An O atom (bonded to 1 In, 1 Ga and 2 Zn; 2.87 Å from the defect) at an O vacancy (charge 0; the missing O was bonded to 1 In, 2 Ga and 1 Zn; nearest metals Ga at 1.6 Å, In at 2.1 Å, Ga at 2.2 Å, Zn at 2.5 Å and Ga at 2.9 Å) in reduced-density amorphous InGaZnO4 (ρ = 4.75 g cm⁻³) was studied in HSE06 on r²SCAN geometries (remark: such values missed their lab check; a learned potential made the glass), where its ¹⁷O NMR quadrupolar coupling parameter C_Q equals 2.65 MHz.